Simulation summary

Within DFT (r2SCAN), V₂MnRu (Fm3̄m) is found to have a C_abs/V of a small sphere in water (400–700 nm) of 11 μm²/μm³ and a C_abs/V of a small sphere in water (700–1350 nm) of 4.3 μm²/μm³.

Within r²SCAN+rVV10, PtTe₅ (P2/m) is found to have a C_abs/V of a small sphere in water (400–700 nm) of 12 μm²/μm³ and a C_abs/V of a small sphere in water (700–1350 nm) of 2.1 μm²/μm³.

BaIn₂Ga₂ (I4/mmm) was studied in DFT (r2SCAN), where its C_abs/V of a small sphere in water (400–700 nm) equals 11 μm²/μm³ and its C_abs/V of a small sphere in water (700–1350 nm) equals 4.9 μm²/μm³.

Ru₃Rh₂Pt (C2/m) was studied in DFT (r2SCAN), where its C_abs/V of a small sphere in water (400–700 nm) equals 6.3 μm²/μm³ and its C_abs/V of a small sphere in water (700–1350 nm) equals 1.5 μm²/μm³.

SrCu₄Ag (F4̄3m) was studied in DFT (r2SCAN), where its C_abs/V of a small sphere in water (400–700 nm) equals 24 μm²/μm³ and its C_abs/V of a small sphere in water (700–1350 nm) equals 4.6 μm²/μm³.

Within DFT (r2SCAN), LaRhCuGaSn (P4/nmm) is found to have a C_abs/V of a small sphere in water (400–700 nm) of 24 μm²/μm³ and a C_abs/V of a small sphere in water (700–1350 nm) of 5.3 μm²/μm³.

CaLaIn (P3m1) was studied in DFT (r2SCAN), where its C_abs/V of a small sphere in water (400–700 nm) equals 23 μm²/μm³ and its C_abs/V of a small sphere in water (700–1350 nm) equals 5.4 μm²/μm³.

SrTaIr₂Al (I4̄m2) was studied in DFT (r2SCAN), where its C_abs/V of a small sphere in water (400–700 nm) equals 14 μm²/μm³ and its C_abs/V of a small sphere in water (700–1350 nm) equals 7.2 μm²/μm³.

Within DFT (r2SCAN), Ba₂Pt₆SiB (R3̄m) is found to have a C_abs/V of a small sphere in water (400–700 nm) of 17 μm²/μm³ and a C_abs/V of a small sphere in water (700–1350 nm) of 5.2 μm²/μm³.

EuCu₅ (P6/mmm) was studied in DFT (r2SCAN), where its C_abs/V of a small sphere in water (400–700 nm) equals 26 μm²/μm³ and its C_abs/V of a small sphere in water (700–1350 nm) equals 3.7 μm²/μm³.

Pt₂ZrAl (P6₃/mmc) was studied in DFT (r2SCAN), where its C_abs/V of a small sphere in water (400–700 nm) equals 9.7 μm²/μm³ and its C_abs/V of a small sphere in water (700–1350 nm) equals 7.2 μm²/μm³.

Mg₂Ag₃Zn₂ (C2/m) was studied in DFT (r2SCAN), where its C_abs/V of a small sphere in water (400–700 nm) equals 13 μm²/μm³ and its C_abs/V of a small sphere in water (700–1350 nm) equals 3.2 μm²/μm³.

Ba2NiPtO6 (Fm-3m) was studied in r²SCAN+U, where its C_abs/V of a small sphere in water (400–700 nm) equals 9.9 μm²/μm³ and its C_abs/V of a small sphere in water (700–1350 nm) equals 11 μm²/μm³.

Ti3MoGa4 (Pmn21) was studied in DFT (r2SCAN), where its C_abs/V of a small sphere in water (400–700 nm) equals 12 μm²/μm³ and its C_abs/V of a small sphere in water (700–1350 nm) equals 4.8 μm²/μm³.

CaFe₃Si₂ (P6₃/mmc) was studied in DFT (r2SCAN), where its C_abs/V of a small sphere in water (400–700 nm) equals 21 μm²/μm³ and its C_abs/V of a small sphere in water (700–1350 nm) equals 5.7 μm²/μm³.

NbNi₄Pd (F4̄3m) was studied in DFT (r2SCAN), where its C_abs/V of a small sphere in water (400–700 nm) equals 11 μm²/μm³ and its C_abs/V of a small sphere in water (700–1350 nm) equals 2.9 μm²/μm³.

Within DFT (r2SCAN), Sr₂RhAuIn₄ (Amm2) is found to have a C_abs/V of a small sphere in water (400–700 nm) of 17 μm²/μm³ and a C_abs/V of a small sphere in water (700–1350 nm) of 6.6 μm²/μm³.

Y₂MgZn₂ (P4/mbm) was studied in DFT (r2SCAN), where its C_abs/V of a small sphere in water (400–700 nm) equals 27 μm²/μm³ and its C_abs/V of a small sphere in water (700–1350 nm) equals 7.2 μm²/μm³.

Within DFT (r2SCAN), ordered Ba₀.₈Ca₀.₂Mg (P4/mmm) is found to have a C_abs/V of a small sphere in water (400–700 nm) of 30 μm²/μm³ and a C_abs/V of a small sphere in water (700–1350 nm) of 10 μm²/μm³.

CaYSi4 (I-4m2) was studied in DFT (r2SCAN), where its C_abs/V of a small sphere in water (400–700 nm) equals 17 μm²/μm³ and its C_abs/V of a small sphere in water (700–1350 nm) equals 5.0 μm²/μm³.

Within DFT (r2SCAN), Hf₂NbGe₆ (C222) is found to have a C_abs/V of a small sphere in water (400–700 nm) of 9.6 μm²/μm³ and a C_abs/V of a small sphere in water (700–1350 nm) of 3.9 μm²/μm³.

CaZnSi (P6₃/mmc) was studied in DFT (r2SCAN), where its C_abs/V of a small sphere in water (400–700 nm) equals 16 μm²/μm³ and its C_abs/V of a small sphere in water (700–1350 nm) equals 5.7 μm²/μm³.

Sc₂TiMnSi₂ (P4̄m2) was studied in DFT (r2SCAN), where its C_abs/V of a small sphere in water (400–700 nm) equals 16 μm²/μm³ and its C_abs/V of a small sphere in water (700–1350 nm) equals 5.2 μm²/μm³.

AlTa3S6 (P63/mcm) was studied in DFT (r2SCAN), where its C_abs/V of a small sphere in water (400–700 nm) equals 7.7 μm²/μm³ and its C_abs/V of a small sphere in water (700–1350 nm) equals 0.93 μm²/μm³.

NdNi₂Al₃ (P6/mmm) was studied in DFT (r2SCAN), where its C_abs/V of a small sphere in water (400–700 nm) equals 15 μm²/μm³ and its C_abs/V of a small sphere in water (700–1350 nm) equals 8.6 μm²/μm³.

Within r²SCAN+rVV10, La₆Co₂Pt (P3̄1m) is found to have a C_abs/V of a small sphere in water (400–700 nm) of 19 μm²/μm³ and a C_abs/V of a small sphere in water (700–1350 nm) of 5.4 μm²/μm³.

Within DFT (r2SCAN), IrZn2Si (P63/mmc) is found to have a C_abs/V of a small sphere in water (400–700 nm) of 12 μm²/μm³ and a C_abs/V of a small sphere in water (700–1350 nm) of 6.9 μm²/μm³.

AgPdTe (F4̄3m) was studied in DFT (r2SCAN), where its C_abs/V of a small sphere in water (400–700 nm) equals 14 μm²/μm³ and its C_abs/V of a small sphere in water (700–1350 nm) equals 17 μm²/μm³.

orthorhombic CrB was studied in DFT (r2SCAN), where its C_abs/V of a small sphere in water (400–700 nm) equals 16 μm²/μm³ and its C_abs/V of a small sphere in water (700–1350 nm) equals 4.2 μm²/μm³.

Within DFT (r2SCAN), Sr₂Pd₄SnAs₃ (P4̄m2) is found to have a C_abs/V of a small sphere in water (400–700 nm) of 32 μm²/μm³ and a C_abs/V of a small sphere in water (700–1350 nm) of 6.4 μm²/μm³.

Within DFT (r2SCAN), La₅NbN₆ (C2/m) is found to have a C_abs/V of a small sphere in water (400–700 nm) of 9.5 μm²/μm³ and a C_abs/V of a small sphere in water (700–1350 nm) of 17 μm²/μm³.

fluorite-type ScH2 (Fm-3m) was studied in DFT (r2SCAN), where its C_abs/V of a small sphere in water (400–700 nm) equals 18 μm²/μm³ and its C_abs/V of a small sphere in water (700–1350 nm) equals 18 μm²/μm³.